{"formula": "Al3PtRu4Ti2", "sg": "Cm, monoclinic", "case": "Zn_Al center (next to 3 Al, 8 Ru and 3 Ti), 1 out of 9", "xc": "r²SCAN+SOC", "remark": "doubtful: it includes the strain energy of another functional's geometry", "ΔE_sub [eV]": 1.8}
{"formula": "C3GeSi3Sn", "sg": "Amm2, orthorhombic", "case": "N_C center (4-fold site), 1 out of 12", "xc": "DFT-LDA", "remark": "doubtful: it includes the strain energy of another functional's geometry", "ΔE_sub [eV]": -2.0}
{"formula": "Co4CuTa", "sg": "F-43m, cubic", "case": "Au_Cu center, 1 out of 4", "xc": "HSE06 hybrid DFT", "remark": "doubtful: it includes the strain energy of another functional's geometry", "ΔE_sub [eV]": -0.8}
{"formula": "Cd2InLiTe4", "sg": "I-42m, tetragonal", "case": "Mg_In center, 1 out of 4", "xc": "mBEEF", "remark": "doubtful: it includes the strain energy of another functional's geometry", "ΔE_sub [eV]": 0.1}
{"formula": "PdF4", "sg": "I41md", "case": "Au substituting for Pd, 1 in 8", "xc": "SOGGA", "remark": "doubtful: it includes the strain energy of another functional's geometry", "ΔE_sub [eV]": 1.9}
{"formula": "AlAs5Ga2In2", "sg": "I-4m2, tetragonal", "case": "Mg_In center, 1 out of 6", "xc": "DFT-LDA", "remark": "doubtful: it includes the strain energy of another functional's geometry", "ΔE_sub [eV]": 0.1}
{"formula": "URuSb", "sg": "P-62m", "case": "Pt substituting for Ru (next to 3 Sb and 6 U), 1 in 9", "xc": "SevenNet-l3i5 (machine-learned potential)", "ΔE_sub [eV]": -1.0}
{"formula": "Ga3Al3PSb5", "sg": "Pmm2", "case": "As substituting for Sb (site 4 of 5), 1 in 10", "xc": "HSE06 hybrid DFT", "remark": "doubtful: it includes the strain energy of another functional's geometry", "ΔE_sub [eV]": -0.5}
{"formula": "Au3V", "sg": "I4/mmm, tetragonal", "case": "Ag_Au center (site 1 of 2), 1 out of 24", "xc": "SevenNet-l3i5 (machine-learned potential)", "remark": "doubtful: it relaxed to a cell whose proportions differ from the given one's by over 8%", "ΔE_sub [eV]": 0.1}
{"formula": "Si", "sg": "Ia-3", "case": "Rh substituting for Si, 1 in 64", "xc": "r²SCAN+rVV10", "remark": "doubtful", "ΔE_sub [eV]": -0.3}
{"formula": "AlAuLu", "sg": "P31m, trigonal", "case": "In_Al center, 1 out of 9", "xc": "PET-OMat-S (machine-learned potential)", "ΔE_sub [eV]": 0.4}
{"formula": "CuMg5Pd2", "sg": "Pbam, orthorhombic", "case": "Al_Mg center (13-fold site), 1 out of 20", "xc": "HSE06 hybrid DFT", "ΔE_sub [eV]": -0.4}
{"formula": "Pb6SSe3Te2", "sg": "Pmm2, orthorhombic", "case": "Bi_Pb center (site 1 of 6), 1 out of 24", "xc": "MACE-MPA-0 (machine-learned potential)", "ΔE_sub [eV]": 0.5}
{"formula": "Ga2MgTi", "sg": "P4/mmm, tetragonal", "case": "Cd_Mg center, 1 out of 8", "xc": "r²SCAN+D3(BJ)-ATM", "remark": "doubtful: it includes the strain energy of another functional's geometry", "ΔE_sub [eV]": 0.5}
{"formula": "orthorhombic calcium titanate", "sg": "Pnma, orthorhombic", "case": "Ag_Ti center, 1 out of 8", "xc": "HSE06 hybrid DFT", "remark": "doubtful: it includes the strain energy of another functional's geometry", "ΔE_sub [eV]": 12.8}
{"formula": "AcIO2Sr", "sg": "I4mm, tetragonal", "case": "Te_I center, 1 out of 5", "xc": "SevenNet-0 (machine-learned potential)", "ΔE_sub [eV]": 1.2}
{"formula": "Al4C6Hf2Zr", "sg": "R-3m, rhombohedral", "case": "Zn_Al center (site 1 of 2), 1 out of 16", "xc": "r²SCAN+SOC", "remark": "doubtful: it includes the strain energy of another functional's geometry", "ΔE_sub [eV]": 2.2}
{"formula": "T′-La2CuO4", "sg": "I4/mmm", "case": "Pb substituting for Cu, 1 in 5", "xc": "vdW-DF3-opt2", "remark": "doubtful: it includes the strain energy of another functional's geometry", "ΔE_sub [eV]": -0.2}
{"formula": "InGa2As3", "sg": "P1", "case": "Sn substituting for In, 1 in 6", "xc": "LAK", "remark": "doubtful: it includes the strain energy of another functional's geometry", "ΔE_sub [eV]": 1.2}
{"formula": "InPd5", "sg": "R32, rhombohedral", "case": "Au_Pd center (next to 2 In and 10 Pd), 1 out of 20", "xc": "MS-B86bl", "remark": "doubtful: it includes the strain energy of another functional's geometry", "ΔE_sub [eV]": -0.1}
{"formula": "monoclinic europium(II) iodide", "case": "S_I center (4-fold site), 1 out of 16", "xc": "PET-OMat-S (machine-learned potential)", "ΔE_sub [eV]": 0.0}
{"formula": "Ni3In", "sg": "P63/mmc", "case": "Pb substituting for In, 1 in 6", "xc": "HSE06 hybrid DFT", "remark": "doubtful", "ΔE_sub [eV]": 0.4}
{"formula": "Ag3PSe4", "sg": "Pmn21, orthorhombic", "case": "Be_P center, 1 out of 4", "xc": "DFT (PBEsol)", "ΔE_sub [eV]": 0.0}
{"formula": "PtPdCu6", "sg": "P4/mmm", "case": "Zn substituting for Pd, 1 in 4", "xc": "r2SCAN meta-GGA", "ΔE_sub [eV]": -0.1}
{"formula": "AgCu4U", "sg": "F-43m, cubic", "case": "Zr_U center, 1 out of 4", "xc": "DFT (PBEsol)", "remark": "not the ground state", "ΔE_sub [eV]": -2.1}
{"formula": "D024 Pt3Ti", "sg": "P63/mmc, hexagonal", "case": "Fe_Ti center (site 2 of 2), 1 out of 8", "xc": "r²SCAN+rVV10", "ΔE_sub [eV]": 2.5}
{"formula": "Cu3AsSe4", "sg": "I-42m", "case": "Pd substituting for As, 1 in 4", "xc": "HSE06 hybrid DFT", "remark": "doubtful: it includes the strain energy of another functional's geometry", "ΔE_sub [eV]": 0.9}
{"formula": "Ba2LaNbO6", "sg": "C2/m, monoclinic", "case": "Sb_Nb center, 1 out of 4", "xc": "r²SCAN+rVV10", "ΔE_sub [eV]": 4.2}
{"formula": "CdIn2O4", "sg": "I41/amd", "case": "Nb substituting for In, 1 in 8", "xc": "HSE06 hybrid DFT", "remark": "doubtful: it includes the strain energy of another functional's geometry", "ΔE_sub [eV]": -1.5}
{"formula": "Co4Sb2Sc", "sg": "P42/mnm, tetragonal", "case": "Lu_Sc center, 1 out of 4", "xc": "optPBE-vdW", "remark": "doubtful: it includes the strain energy of another functional's geometry", "ΔE_sub [eV]": 0.0}
{"formula": "C3Hf4O", "sg": "Cmmm, orthorhombic", "case": "N_C center (site 1 of 2), 1 out of 12", "xc": "r²SCAN+D3(BJ)+SOC", "remark": "doubtful: it includes the strain energy of another functional's geometry", "ΔE_sub [eV]": -1.4}
{"formula": "tricalcium silicate", "sg": "P63mc, hexagonal", "case": "Ge_Si center, 1 out of 4", "xc": "DFT-LDA", "remark": "doubtful: it includes the strain energy of another functional's geometry", "ΔE_sub [eV]": 3.6}